Computed values

We ran hybrid DFT (HSE06) on SrSn3Se4 in #221 (remark: doubtful: it includes the strain energy of another functional's geometry) and found that its alloy formation enthalpy from the Fm-3m parent compounds SnSe and SrSe is 79.30 meV atom⁻¹.
When SrSnSe2 in #123 is calculated with DFT (PBEsol) (remark: doubtful: the cell and its end members may not have kept one structure), the alloy formation enthalpy from the Fm-3m parent compounds SnSe and SrSe is 21.44 meV atom⁻¹.